DFT results

Calculations on a vacuum-separated Hf0.5Zr0.5O2 (111) slab containing 4 cation planes and constructed from the non-centrosymmetric orthorhombic structure (space group Pca2_1) (P ∥ c, alternating Hf/Zr planes, 4 H2O(ads) per face and 1 H⁺ moved (P+ face → P− face) per 45 Å²) with r2SCAN+rVV10 (remark: not checked against measurements) yield a change from the bulk in the spacing between cation layers 1 and 2 (counted from the polarization's positive face) of -0.5 %, a change from the bulk in the spacing between cation layers 2 and 3 (counted from the polarization's positive face) of -0.3 % and a change from the bulk in the spacing between cation layers 3 and 4 (counted from the polarization's positive face) of -0.3 %.
Calculations on a free-standing (010) film of 6 cation layers cut from antipolar orthorhombic (Pbca) ZrO2 (indexed on a 10.1 × 5.3 × 5.1 Å cell, at -3% biaxial strain, bare) with r2SCAN+rVV10 (remark: this method missed its lab check) yield a change from the bulk in the spacing between cation layers 1 and 2 (counted from the surface, mean of both faces) of 1.8 %, a change from the bulk in the spacing between cation layers 2 and 3 (counted from the surface, mean of both faces) of 0.5 % and a change from the bulk in the spacing between cation layers 3 and 4 (counted from the surface, mean of both faces) of -0.2 %.
With r2SCAN+rVV10, we obtain for a free-standing (101) film of 8 cation layers cut from polar orthorhombic (Pca21) HfO2 (polar axis c, at -3% biaxial strain, bare, faces named by its polarization as cut) (remark: this method missed its lab check; the film left that phase as it relaxed, and what it became depends on the search) a change from the bulk in the spacing between cation layers 1 and 2 (counted from the polarization's positive face) of -0.7 %, a change from the bulk in the spacing between cation layers 2 and 3 (counted from the polarization's positive face) of 8.0 %, a change from the bulk in the spacing between cation layers 3 and 4 (counted from the polarization's positive face) of 8.4 %, a change from the bulk in the spacing between cation layers 4 and 5 (counted from the polarization's positive face) of 6.0 %, a change from the bulk in the spacing between cation layers 5 and 6 (counted from the polarization's positive face) of 8.4 % and a change from the bulk in the spacing between cation layers 6 and 7 (counted from the polarization's positive face) of 8.1 %.